First-principles data

Formula; Symmetry; Case; Theory; Remark; Result
SnSe2(1L)/In2Te3(1L) stack (polar In2Te3, α-In2Se3 prototype); -; 30°-twisted 2×2-on-√3×√3 heterostructure, misfit strain in the polar layer, its octahedral side in contact, its dipole directed away from SnSe2; rev-vdW-DF2; not checked against measurements; electrostatic potential step (vacuum above minus below) -0.938 V
the reaction Ni(tmeda)Cl2* → NiCl2* + tmeda* on Ni/Si-terminated NiSi(111) precovered with 2.6 H per nm²; -; 1.54 nm² cell, tmeda: tetramethylethylenediamine; optB88-vdW//rev-vdW-DF2; "the same calculation in rev-vdW-DF2 missed its lab check on clean surfaces' barriers; the path may rise further; any barrier to entering the layer is left out; only an estimate, as no saddle converged"; energy of the transition state relative to the gas-phase reactant -1.68 eV
amorphous ternary oxide containing indium and gallium in a mole ratio of 1 to 5; -; "O vacancy with one H 3.1 Å away (charge 0; as a hydroxyl; the missing O was bonded to 1 In and 2 Ga; the metals nearest to the vacant site are Ga at 1.5 Å, Ga at 1.5 Å, Ga at 3.0 Å, In at 3.0 Å and In at 3.4 Å)"; HSE06 hybrid DFT; "not checked against measurements; a learned potential made the glass"; energy relative to the mean of the two neighbouring charge states (positive if this form is never stable) 0.95 eV
hydroxylated (001) surface of anatase TiO2 with 4.7 terminal OH groups per nm²; -; I atom (bonded to Hf) of intact adsorbed HfI4, coverage 0.78 × 10¹⁴ cm⁻²; r2SCAN ΔSCF on r2SCAN+rVV10 geometries; "its lab check passed, but had no case like this; the real surface's full reconstruction is left out"; core-level I 3d5/2 binding energy (from the vacuum level of the adsorbate-free surface, calibrated to one measured line) 624.48 eV
reaction Ru(tmm)(CO)3* → Ru(CH2C(CH)CH2)(CO)3* + H* on Ru(10-15) precovered with 8.9 O per nm²; -; 1.69 nm² cell, tmm: trimethylenemethane; harmonic transition-state theory on r2SCAN+rVV10//rev-vdW-DF2; "the same calculation in rev-vdW-DF2 missed its lab check on clean surfaces' barriers; the layer has a lower arrangement that the search missed; the layer rearranges into a higher form than its reference, and a lower one may exist; the search may have missed a lower arrangement of the layer; the barrier may be too low, as DFT didn't follow the whole path; may be too fast, as any rise to the separated fragments isn't counted"; log10 of the reaction probability per collision from the gas (300 °C, if the layer doesn't block it) 0.0
stibnite Sb2S3; Pnma; interstitial H, with the pure elements as reservoirs; rev-vdW-DF2 with HSE06 band edges; "a lower state may be missing; not checked against measurements"; "formation energy with Fermi level in mid gap 0.17 eV; most stable charge with Fermi level in mid gap 1 e"
one Se atom on free-standing graphene with a divacancy whose 4 rim atoms are replaced by N; -; -; r2SCAN+rVV10; barely checked against measurements; binding energy (at its deepest site, against the free atom, positive if bound) 1.31 eV
wurtzite aluminum nitride; P63mc; native Al interstitial, total magnetic moment 1 μB for q = +2 and 0 μB for q = +1; r2SCAN meta-GGA; "one charge is never the lowest (negative U); such barriers missed their lab check, and real ones can be far lower"; "classical capture barrier from the configuration-coordinate curves (electron capture at charge +2) 0.23 eV; Marcus capture barrier (electron capture at charge +2) 0.08 eV; classical capture barrier from the configuration-coordinate curves (hole capture at charge +1) 1.19 eV; Marcus capture barrier (hole capture at charge +1) 0.66 eV"
the aqueous equilibrium [Pb(H3SiO4)(H2O)3]⁺ + H3SiO4⁻ ⇌ [Pb(H3SiO4)2(H2O)2] + H2O; -; ligand, in any protonation state: silicate; LC-ωPBE-D3(BJ)/SMD//B3LYP-D4 with no outer waters; "the same calculation in ωB97M-V/SMD missed its lab check; the method's mean absolute error on like measurements is 10.4 log units"; log10 of the binding constant at 25 °C 9.1
alpha-quartz silicon dioxide; P3221; Ge–Mg complex (Ge_Si–Mg_Si), ground-state configuration in each charge state; r2SCAN meta-GGA; "depends on the cell's size; its two charges lie on unlike sites or axes; not checked against measurements"; "pressure coefficient of the transition level's height above the valence band (0/-1) -16 meV/GPa; pressure coefficient of the transition level's depth below the conduction band (0/-1) 109 meV/GPa"
pristine Cu(111); -; O atom (bonded to 3 Cu of the surface) of the adsorbed product of the step MoO2Cl2 → MoOCl2* + O*, coverage 1.14 × 10¹⁴ cm⁻²; r2SCAN on r2SCAN+rVV10 geometries; "not fully relaxed in its magnetic state; the product may have lower forms"; "Bader charge of O (ground state) -0.97 e; Bader charge of O (with the core hole, counting its charge) -0.72 e; adsorbate's gain of Bader electrons with the core hole (which overstates the charge transfer) 0.79"
interstitial C near the interface of SiO2 on the polar faces of 4H-SiC (model 3); -; 4.8 Å into the amorphous SiO2 from interface 1, the Si face, (0001), of 4H-SiC against SiO2, bonded to 1 O + 1 Si at charge +2, bonded to 1 O + 2 Si at charge -2; HISS; "one site in one model; includes a wider rearrangement of the stack; the defect moves or rebonds away from this site; not converged with the cell's size; its depth differs with its charge; the same calculation in HSE06 missed its lab check"; effective correlation energy U (charge -1) 0.96 eV